## freestanding (011)-oriented monoclinic HfO$_{2}$ (P21/c) thin film with a thickness of 8 cation layers, with 3 adsorbed H$_{2}$O per face in a 37 Å² surface unit cell
r2SCAN+rVV10 results
remark: not checked against measurements
cation layer 1–2 spacing change vs. bulk (layer 1 at surface, avg. of both sides): 4.3 %
cation layer 2–3 spacing change vs. bulk (layer 1 at surface, avg. of both sides): -1.5 %
cation layer 3–4 spacing change vs. bulk (layer 1 at surface, avg. of both sides): 2.7 %
cation layer 4–5 spacing change vs. bulk (layer 1 at surface, avg. of both sides): -0.7 %